orthorhombic Y7Ir2Se2 [Imm2] by r2SCAN → DOS at E_F with SOC 0.53 per eV per atom
V5W4Zn [P4/mmm] by r2SCAN → DOS at E_F with SOC 0.71 per eV per atom, cohesive energy including spin-orbit coupling 5.55 eV/atom
monoclinic Ba4AsI2Cl [P2/m] by r2SCAN+rVV10 → DOS at E_F with SOC 0.46 per eV per atom
tetragonal Sr2PdPt3Sn4 [P-4m2] by r2SCAN → DOS at E_F with SOC 0.43 per eV per atom
tetragonal LaMg2AuIn [I4mm] by r2SCAN → DOS at E_F with SOC 0.77 per eV per atom
orthorhombic Mg6Au5Zn [Immm] by r2SCAN → DOS at E_F with SOC 0.27 per eV per atom
tetragonal FeIr6Ga [P4/mmm] by r2SCAN → DOS at E_F with SOC 0.90 per eV per atom
monoclinic Pd3Ag2Au4 [C2/m] by r2SCAN → DOS at E_F with SOC 0.31 per eV per atom
hexagonal MgRh6Bi4 [P-6m2] by r2SCAN → DOS at E_F with SOC 0.54 per eV per atom
WCoNi6 [Fmmm] by r2SCAN → DOS at E_F with SOC 0.76 per eV per atom, cohesive energy including spin-orbit coupling 4.92 eV/atom
hexagonal La10Ga3Sb3 [P-62m] by r2SCAN → DOS at E_F with SOC 0.87 per eV per atom
RhPt2Zn4 [I4/mmm] by r2SCAN → DOS at E_F with SOC 0.27 per eV per atom, cohesive energy including spin-orbit coupling 3.56 eV/atom
orthorhombic HfTa2Ru [Immm] by r2SCAN → DOS at E_F with SOC 0.46 per eV per atom, cohesive energy including spin-orbit coupling 7.16 eV/atom
tetragonal Ti5Si2Te [I4/mcm] by r2SCAN → DOS at E_F with SOC 0.68 per eV per atom
ThBiSb [P4/nmm] by r2SCAN+rVV10 → DOS at E_F with SOC 0.30 per eV per atom
hexagonal BaSn5 [P6/mmm] by r2SCAN → DOS at E_F with SOC 0.48 per eV per atom